Within optPBE-vdW, La replacing Zr (La_Zr) (site 1 of 2) in BaSr3Zr4O12 (space group Pm) (on 1 of 8 sublattice sites) is found to have a M_tot per cell of 0.954 μB and a largest single-site spin moment (m_max) of 0.121 μB. Within LDA (VWN), neutral Bi on the Ti site (Bi_Ti) (site 2 of 2) in Ti4GeC2Bi (space group P-6m2) (32-atom supercell) is found to have a DOS within ~0.4 eV of E_F of 0.606 states/eV per atom. Within r²SCAN, a neutral vacancy on the Ti sublattice (V_Ti) in MgTiPt6 (space group P4/mmm) (32-atom supercell) is found to have an average outward relaxation of the first-neighbor shell around the defect of -0.011 angstrom and a largest displacement of a host atom of 0.013 angstrom. Within r²SCAN+SOC, neutral Ag on the Al site (Ag_Al) (site 2 of 3) in YAg7Al5 (space group C2) (26-atom host supercell, chemical potentials taken from the elemental phases) (remark: doubtful: it includes the strain energy of another functional's geometry) is found to have a formation energy E_f of 0.4 eV.